formula; space group; case; method; result
C12H12N2Te2; No. 2; under uniaxial strain of +3% in the [001] direction, other dimensions fixed; rVV10; "direction-averaged hole mass mh (harmonic mean) 1.182 mₑ; strain energy 0.582 meV atom⁻¹; uniaxial tensile stress (negative in compression) 0.503 GPa"
C10H24N2NiO6; No. 5; -; r2SCAN+rVV10; longest Ni bond length in the first coordination shell 2.067 Å